{"compound": "Al3As2Sb", "space_group": "I-4m2, tetragonal", "system": "(100) slab, 6.3 Å slab", "method": "PBE", "mean NN distance [Å]": 2.516, "z_max − z_min of the slab's atomic positions [Å]": 4.917, "minimum nearest-neighbour distance [Å]": 2.476}
{"compound": "CoI2", "space_group": "P-3m1, trigonal", "system": "2D form, thickness 1 layer", "method": "rev-vdW-DF2", "mean NN distance [Å]": 2.648, "thickness between the outermost atoms [Å]": 2.917, "a [Å]": 3.828}
{"compound": "rock-salt RbBr", "space_group": "Fm-3m, cubic", "system": "(110) slab, 19.4 Å slab", "method": "PBEsol", "mean NN distance [Å]": 3.376, "z_max − z_min of the slab's atomic positions [Å]": 16.86, "minimum nearest-neighbour distance [Å]": 3.324}
{"compound": "VTaC2", "space_group": "R-3m, rhombohedral", "system": "(11-20) slab, 6.2 Å slab", "method": "PBE", "mean NN distance [Å]": 2.028, "z_max − z_min of the slab's atomic positions [Å]": 4.621, "minimum nearest-neighbour distance [Å]": 1.941}
{"compound": "B1 ScSe", "system": "(001) slab, 21.6 Å slab", "method": "PBEsol", "mean NN distance [Å]": 2.658, "z_max − z_min of the slab's atomic positions [Å]": 19.41, "minimum nearest-neighbour distance [Å]": 2.571}
{"compound": "Li2ClF", "space_group": "P4/mmm", "system": "(110) surface, 11.8 Å film", "method": "r2SCAN", "mean NN distance [Å]": 2.142, "z_max − z_min of the slab's atomic positions [Å]": 10.08, "minimum nearest-neighbour distance [Å]": 1.858}
{"compound": "tetragonal LaNbO4", "system": "(001) slab, 8.8 Å slab", "method": "PBE", "mean NN distance [Å]": 1.963, "z_max − z_min of the slab's atomic positions [Å]": 7.640, "minimum nearest-neighbour distance [Å]": 1.832}
{"compound": "ordered Zr0.5Ti0.5Si", "space_group": "Pmn21, orthorhombic", "system": "(100) slab, 3.7 Å slab", "method": "PBEsol", "mean NN distance [Å]": 2.504, "z_max − z_min of the slab's atomic positions [Å]": 2.091, "minimum nearest-neighbour distance [Å]": 2.392}
{"compound": "GdScO3", "space_group": "Pnma, orthorhombic", "system": "(001) slab, 8.2 Å slab", "method": "PBEsol", "mean NN distance [Å]": 2.091, "z_max − z_min of the slab's atomic positions [Å]": 7.095, "minimum nearest-neighbour distance [Å]": 2.011}
{"compound": "Ge2SbAuTe5", "space_group": "P3m1", "system": "(11-20) surface, 4.3 Å film", "method": "PBE", "mean NN distance [Å]": 2.723, "z_max − z_min of the slab's atomic positions [Å]": 2.291, "minimum nearest-neighbour distance [Å]": 2.670}
{"compound": "SnGeSeTe", "space_group": "R3m, rhombohedral", "system": "(11-20) slab, 4.2 Å slab", "method": "PBEsol", "mean NN distance [Å]": 2.658, "z_max − z_min of the slab's atomic positions [Å]": 2.126, "minimum nearest-neighbour distance [Å]": 2.554}
{"compound": "Ti5C2N3", "space_group": "Immm, orthorhombic", "system": "(010) slab, 6.4 Å slab", "method": "PBE", "mean NN distance [Å]": 2.081, "z_max − z_min of the slab's atomic positions [Å]": 4.406, "minimum nearest-neighbour distance [Å]": 1.990}
{"compound": "wurtzite CdSe", "space_group": "P63mc", "system": "(11-20) surface, 8.6 Å film", "method": "r2SCAN", "mean NN distance [Å]": 2.603, "z_max − z_min of the slab's atomic positions [Å]": 6.901, "minimum nearest-neighbour distance [Å]": 2.580}
{"compound": "HfNi2Sb", "space_group": "P63/mmc, hexagonal", "system": "(10-10) slab, 3.6 Å slab", "method": "r2SCAN", "mean NN distance [Å]": 2.428, "z_max − z_min of the slab's atomic positions [Å]": 2.678, "minimum nearest-neighbour distance [Å]": 2.368}
{"compound": "Zr2VN3", "space_group": "P-3m1", "system": "(10-10) surface, 5.4 Å film", "method": "PBEsol", "remark": "doubtful", "mean NN distance [Å]": 2.012, "z_max − z_min of the slab's atomic positions [Å]": 4.180, "minimum nearest-neighbour distance [Å]": 1.850}
{"compound": "alpha-SrSi2", "system": "(001) slab, 6.6 Å slab", "method": "r2SCAN", "mean NN distance [Å]": 2.627, "z_max − z_min of the slab's atomic positions [Å]": 5.197, "minimum nearest-neighbour distance [Å]": 2.336}